{"compound": "dried amorphous SiO2, with strained, exposed Si and 1.4 free OH per nm²", "system": "reaction O-H* + InMe3 → O-InMe2* + CH4 (first ligand exchange), simulation box cross-sectional area: 1.45 nm2", "method": "rev-vdW-DF2//r2SCAN+rVV10", "remark": "r2SCAN+rVV10 missed its lab check on barriers; may bind too strongly, as part of the slab is held; one patch of a glass that a learned potential made", "E(TS) − E(adsorbed reactants) [eV]": 0.44, "overall barrier E_b (biggest climb from any state to a downstream state, up to and including desorption) [eV]": 0.44}